Q: What does r²SCAN-D4//PBE0-D3(BJ) give for the gas-phase reaction AlMe2(vinyl) → AlMe2 + vinyl (remark: not checked against measurements)?
A: The reaction enthalpy for bond cleavage at 298 K is 354.1 kJ/mol.

Q: What does CCSD(T)//PBE0-D3(BJ) give for the gas-phase reaction TiH(OMe)3 → Ti(OMe)3 + H (remark: not checked against measurements)?
A: The reaction enthalpy for bond cleavage at 298 K is 256.5 kJ/mol.

Q: What does ωB97M(2)//PBE0-D3(BJ) give for the gas-phase reaction Hf(SiH3)(OMe)3 → Hf(OMe)3 + SiH3 (remark: not checked against measurements)?
A: The reaction enthalpy for bond cleavage at 298 K is 279.3 kJ/mol.

Q: What does CCSD(T)//PBE0-D3(BJ) give for the gas-phase reaction Ti(NMe2)4(OH2) → Ti(NMe2)4 + H2O (remark: not checked against measurements; a ligand is only loosely held)?
A: The reaction enthalpy for bond cleavage at 298 K is 20.4 kJ/mol.

Q: What does CCSD(T)//PBE0-D3(BJ) give for the gas-phase reaction Li(dmp) → Li + dmp (dmp: 3-dimethylaminopropyl) (remark: not checked against measurements)?
A: The reaction enthalpy for bond cleavage at 298 K is 245.3 kJ/mol.

Task: estimate the ωB97M-V//PBE0-D3(BJ) result for the gas-phase reaction WCl(NMe2)5 → W(NMe2)5 + Cl (remark: the functionals disagree widely).
Answer: reaction enthalpy for bond cleavage at 298 K 329.6 kJ/mol, ΔG_r at 298 K and 1 bar 289 kJ/mol, ΔG_r at 500 K and 1 bar 260 kJ/mol and ΔG_r at 700 K and 1 bar 232 kJ/mol

Task: estimate the CCSD(T)//PBE0-D3(BJ) result for the gas-phase reaction GaH3(C2H4) → GaH3 + C2H4 (remark: a ligand is only loosely held).
Answer: reaction enthalpy for bond cleavage at 298 K 34.1 kJ/mol

Task: estimate the CCSD(T)//PBE0-D3(BJ) result for the gas-phase reaction AlCl3(CO) → AlCl3 + CO.
Answer: reaction enthalpy for bond cleavage at 298 K 45.1 kJ/mol

Task: estimate the ωB97M-V//PBE0-D3(BJ) result for the gas-phase reaction Si(vinyl)F3 → SiF3 + vinyl (remark: not checked against measurements).
Answer: reaction enthalpy for bond cleavage at 298 K 457.9 kJ/mol, ΔG_r at 298 K and 1 bar 406 kJ/mol, ΔG_r at 500 K and 1 bar 370 kJ/mol and ΔG_r at 700 K and 1 bar 334 kJ/mol

Q: What does ωB97M(2)//PBE0-D3(BJ) give for the gas-phase reaction TaCl4(OPh) → TaCl4 + OPh (remark: not checked against measurements)?
A: The reaction enthalpy for bond cleavage at 298 K is 322.8 kJ/mol.

Task: estimate the PBE0-D3(BJ) result for the gas-phase reaction Zn(mmp)2 → Zn(mmp) + mmp (mmp: 1-methoxy-2-methyl-2-propoxo) (remark: not checked against measurements).
Answer: reaction enthalpy for bond cleavage at 298 K 377.1 kJ/mol and ΔS(298 K, 1 bar) for the reaction 220 J/(mol K)

Task: estimate the CCSD(T)//PBE0-D3(BJ) result for the gas-phase reaction HfCl3(OMe) → HfCl3 + OMe (remark: not checked against measurements).
Answer: reaction enthalpy for bond cleavage at 298 K 525.0 kJ/mol

Q: What does ωB97M-V//PBE0-D3(BJ) give for the gas-phase reaction Ta(CF3)F4 → Ta(CF3)F3 + F?
A: The reaction enthalpy for bond cleavage at 298 K is 569.7 kJ/mol, the ΔG_r at 298 K and 1 bar is 525 kJ/mol, the ΔG_r at 500 K and 1 bar is 495 kJ/mol and the ΔG_r at 700 K and 1 bar is 465 kJ/mol.

Task: estimate the ωB97M-V//PBE0-D3(BJ) result for the gas-phase reaction Li(guan) → Li + guan (guan: N,N'-diisopropyl-2-dimethylamidoguanidinato) (remark: not checked against measurements).
Answer: reaction enthalpy for bond cleavage at 298 K 367.7 kJ/mol, ΔG_r at 298 K and 1 bar 328 kJ/mol, ΔG_r at 500 K and 1 bar 301 kJ/mol and ΔG_r at 700 K and 1 bar 274 kJ/mol

Task: estimate the ωB97M(2)//PBE0-D3(BJ) result for the gas-phase reaction MoH4 → MoH3 + H (remark: not checked against measurements).
Answer: reaction enthalpy for bond cleavage at 298 K 241.4 kJ/mol

Task: estimate the PBE0-D3(BJ) result for the gas-phase reaction Ti(NMe2)4(NCMe) → Ti(NMe2)4 + MeCN (NCMe: acetonitrile) (remark: not checked against measurements; a ligand is only loosely held).
Answer: reaction enthalpy for bond cleavage at 298 K 20.4 kJ/mol and ΔS(298 K, 1 bar) for the reaction 141 J/(mol K)

Q: What does r²SCAN-D4//PBE0-D3(BJ) give for the gas-phase reaction Sn(nacnac)2 → Sn(nacnac) + nacnac (nacnac: N,N'-dimethyl-2,4-pentanediiminato) (remark: not checked against measurements)?
A: The reaction enthalpy for bond cleavage at 298 K is 279.3 kJ/mol.

Task: estimate the ωB97M(2)//PBE0-D3(BJ) result for the gas-phase reaction MnCp(CO)2(CNMe) → MnCp(CO)2 + CNMe (CNMe: methyl isocyanide) (remark: this method missed its lab check; far from the other functionals; a ground state's spin is unsure).
Answer: reaction enthalpy for bond cleavage at 298 K 307.4 kJ/mol

Task: estimate the ωB97M(2)//PBE0-D3(BJ) result for the gas-phase reaction GeHEt3 → GeHEt2 + Et.
Answer: reaction enthalpy for bond cleavage at 298 K 323.9 kJ/mol

Task: estimate the PBE0-D3(BJ) result for the gas-phase reaction Co(SiH3)(CO)4 → Co(CO)4 + SiH3 (remark: not checked against measurements).
Answer: reaction enthalpy for bond cleavage at 298 K 226.8 kJ/mol and ΔS(298 K, 1 bar) for the reaction 180 J/(mol K)

Q: What does ωB97M-V//PBE0-D3(BJ) give for the gas-phase reaction GaMe2(CF3) → GaMe(CF3) + Me (remark: not checked against measurements)?
A: The reaction enthalpy for bond cleavage at 298 K is 322.3 kJ/mol, the ΔG_r at 298 K and 1 bar is 280 kJ/mol, the ΔG_r at 500 K and 1 bar is 250 kJ/mol and the ΔG_r at 700 K and 1 bar is 220 kJ/mol.

Q: What does ωB97M-V//PBE0-D3(BJ) give for the gas-phase reaction LaCp2(tBu) → LaCp2 + tBu (remark: not checked against measurements)?
A: The reaction enthalpy for bond cleavage at 298 K is 239.1 kJ/mol, the ΔG_r at 298 K and 1 bar is 181 kJ/mol, the ΔG_r at 500 K and 1 bar is 141 kJ/mol and the ΔG_r at 700 K and 1 bar is 102 kJ/mol.

Q: What does PBE0-D3(BJ) give for the gas-phase reaction Co(CO)2(NO)(thf) → Co(CO)2(NO) + THF (thf: tetrahydrofuran) (remark: this method missed its lab check)?
A: The reaction enthalpy for bond cleavage at 298 K is 68.9 kJ/mol and the ΔS(298 K, 1 bar) for the reaction is 161 J/(mol K).

Q: What does CCSD(T)//PBE0-D3(BJ) give for the gas-phase reaction Ti(OH)4 → Ti(OH)3 + OH (remark: not checked against measurements)?
A: The reaction enthalpy for bond cleavage at 298 K is 440.4 kJ/mol.

Q: What does ωB97M-V//PBE0-D3(BJ) give for the gas-phase reaction MoCl(NH2)4 → MoCl(NH2)3 + NH2 (remark: not checked against measurements; a ground state's spin is unsure)?
A: The reaction enthalpy for bond cleavage at 298 K is 254.1 kJ/mol, the ΔG_r at 298 K and 1 bar is 203 kJ/mol, the ΔG_r at 500 K and 1 bar is 168 kJ/mol and the ΔG_r at 700 K and 1 bar is 133 kJ/mol.

Q: What does ωB97M-V//PBE0-D3(BJ) give for the gas-phase reaction B(NMe2) → B + NMe2 (remark: not checked against measurements)?
A: The reaction enthalpy for bond cleavage at 298 K is 512.9 kJ/mol, the ΔG_r at 298 K and 1 bar is 470 kJ/mol, the ΔG_r at 500 K and 1 bar is 441 kJ/mol and the ΔG_r at 700 K and 1 bar is 413 kJ/mol.

Task: estimate the ωB97M-V//PBE0-D3(BJ) result for the gas-phase reaction InMe3(PMe3) → InMe3 + PMe3 (remark: this method missed its lab check).
Answer: reaction enthalpy for bond cleavage at 298 K 65.9 kJ/mol, ΔG_r at 298 K and 1 bar 21 kJ/mol, ΔG_r at 500 K and 1 bar -13 kJ/mol and ΔG_r at 700 K and 1 bar -46 kJ/mol

Q: What does ωB97M-V//PBE0-D3(BJ) give for the gas-phase reaction ZrCl4(NH2Me) → ZrCl4 + MeNH2 (remark: not checked against measurements)?
A: The reaction enthalpy for bond cleavage at 298 K is 106.6 kJ/mol, the ΔG_r at 298 K and 1 bar is 62 kJ/mol, the ΔG_r at 500 K and 1 bar is 31 kJ/mol and the ΔG_r at 700 K and 1 bar is 1 kJ/mol.

Q: What does ωB97M(2)//PBE0-D3(BJ) give for the gas-phase reaction Si(OMe)3(dmp) → Si(OMe)3 + dmp (dmp: 3-dimethylaminopropyl) (remark: not checked against measurements)?
A: The reaction enthalpy for bond cleavage at 298 K is 400.4 kJ/mol.

Q: What does r²SCAN-D4//PBE0-D3(BJ) give for the gas-phase reaction ReI(CO)5 → ReI(CO)4 + CO (remark: not checked against measurements)?
A: The reaction enthalpy for bond cleavage at 298 K is 142.6 kJ/mol.

Task: estimate the ωB97M-V//PBE0-D3(BJ) result for the gas-phase reaction CoCl → Co + Cl (remark: unsure, as CCSD(T) disagrees).
Answer: reaction enthalpy for bond cleavage at 298 K 349.8 kJ/mol, ΔG_r at 298 K and 1 bar 320 kJ/mol, ΔG_r at 500 K and 1 bar 299 kJ/mol and ΔG_r at 700 K and 1 bar 278 kJ/mol

Task: estimate the r²SCAN-D4//PBE0-D3(BJ) result for the gas-phase reaction NbOI3 → NbOI2 + I (remark: not checked against measurements).
Answer: reaction enthalpy for bond cleavage at 298 K 301.6 kJ/mol